{"formula": "Rh2Pd3", "case": "thin (0001)-oriented layer, parent-cubic {111} orientation, thickness of about 11 Å, with replacement of the outermost rhodium by cobalt", "xc": "HISS", "theoretical band gap E_g [eV]": 0.00}
{"formula": "YbBr2", "sg": "Pbca", "xc": "HISS", "theoretical band gap E_g [eV]": 3.87}
{"formula": "Nb2MoSi2", "sg": "P4/mbm", "xc": "DFT-LDA", "theoretical band gap E_g [eV]": 0.00}
{"formula": "LiSbS (100) surface", "sg": "P2_1/m", "case": "film 8.8 angstroms in thickness", "xc": "TASK", "theoretical band gap E_g [eV]": 1.08}